Computed values

compound & symmetry & case & functional & remark & result & measured \\
\hline
tetragonal Y$_3$TiRu$_4$ & #123 & - & DFT-PBEsol & without LO-TO splitting & ω$_{max}$(Γ) 284 cm-1 & - \\
Zr3NiO & Cmcm & +1% biaxial strain in the (001) plane & DFT-PBEsol & without LO-TO splitting & ω$_{max}$(Γ) 417 cm-1 & - \\
Au1 Ca2 N1 & No. 166 & - & DFT-PBEsol & - & stiffness matrix element C33 110.2 GPa; stiffness matrix element C44 32.45 GPa; Poisson's ratio (Voigt–Reuss–Hill average) 0.278; polycrystalline longitudinal elastic wave velocity v$_l$ 4.113 km/s; transverse sound velocity v$_t$ of the polycrystalline aggregate 2.280 km/s; Debye temperature Θ$_D$ from the average sound velocity 280.7 K & - \\
orthorhombic Pb$_3$HgSeTe$_3$ & #38 & - & r2SCAN+SOC & - & theoretical energy band gap 0.4 eV & - \\
tetragonal BeCdSi$_2$As$_4$ & #82 & - & DFT-HSE06 & - & cell volume per atom 21 Å^3/atom & - \\
orthorhombic Al$_2$PSbO$_8$ & #65 & - & DFT-HSE06 & - & ρ 5.134 g/cc; mean nearest-neighbour distance 1.789 Å; unit-cell parameter a 6.049 Å; unit cell dimension b 6.283 Å; lattice constant c 5.696 Å; average of the 6 shortest interatomic distances from the P site 1.724 Å & - \\
B3 aluminum arsenide & - & - & DFT (LDA) & - & theoretical lowest direct bandgap 1.776 eV & smallest direct gap = 3.13 eV \\
monoclinic Sr$_2$SnI$_6$ & #12 & +3% biaxial (001) strain at constant perpendicular cell length & r2SCAN+D3(BJ) & - & mean nearest-neighbour distance 3.257 Å; minimum first-shell distance around I 3.210 Å; longest I–neighbour distance in the first coordination sphere 3.317 Å & - \\
trigonal GaGeP & #156 & [0001]–[11$\bar{2}$0] shear strain: +1.5% & DFT-r2SCAN & without LO-TO splitting & ω$_{max}$(Γ) 378 cm-1 & - \\
tetragonal Sr$_2$RhAuN & #123 & - & DFT-HSE06 & - & near-Fermi-level density of states (DOS, window half-width ≈ 0.2 eV) 0.362 states/eV per atom & - \\
CsTlGeCl5Br & Imm2 & - & rev-vdW-DF2 & - & compression modulus 16 GPa & - \\
hexagonal YCu$_2$Zn$_3$ & #191 & - & DFT-HSE06 & - & cell volume per atom 16 Å^3/atom & - \\